First-principles data

At the SG4 level, the (101) face of tetragonal Sr-Pd-Ga compound Sr2PdGa10 (I4/mmm, no. 139) (8.6 Å film) (remark: doubtful: it includes the strain energy of another functional's geometry) shows a γ_surf of 1.0 J/m².

According to HSE, rhombohedral lanthanum aluminum sulfide La3AlS6 (R3, no. 146) has a Hill shear modulus of 22.70 GPa, a Young's modulus E in the Hill approximation of 60.76 GPa, a La2S3–Al2S3 mixing energy (R-3c endmembers as reference) of 79.39 meV atom⁻¹, a Poisson's ratio (Hill) of 0.338, a longitudinal sound speed in the polycrystalline material of 4.727 km/s and a v_t (polycrystal) of 2.338 km/s.